[HSE06 hybrid DFT] Sn4Ge4SeS7 (space group P1) (remark: doubtful: it includes the strain energy of another functional's geometry): energy relative to the composition-weighted average of SnGeS2 and SnGeSe2 in their P21/c forms = 1.941 meV per atom